In-for-Cu substitution at the Σ5 (310)[001] STGB of θ-CuAl₂ (most stable site, one solute atom per 0.91 nm²) was studied in r2SCAN meta-GGA, where its minimum In-Cu distance from the solute equals 2.43 Å, its minimum In-Al distance from the solute equals 2.65 Å, its In solute charge from Bader analysis equals -0.73 e and its site volume of the In solute from Voronoi tessellation equals 16.5 Å^3.